Calculated properties

AlSb (space group F-43m), interstitial H at the Sb core of the 30° Shockley partial, Burgers vector 1/6⟨112⟩, line along ⟨110⟩, glide plane (111), core structure: glide set, with its core atoms paired along the line, one defect per 17.5 Å of line | r2SCAN meta-GGA | dNN(H) at the dislocation core, q = -1: 1.72 Å | net atomic charge of H at the dislocation core from Löwdin population analysis, charge state -1: -0.07 e | distance of the lowest-energy site from the dislocation core centre, charge state -1: 1.0 Å | excess Voronoi cell volume in the defect-free core at its preferred segregation site (charge state -1): 5.0 %